Calculated properties

r²SCAN run on Ti₂Nb₂C₃ (titanium niobium carbide) (space group C2/m) finished: Ti-site bond length averaged over the 5 nearest neighbours = 2.174 angstrom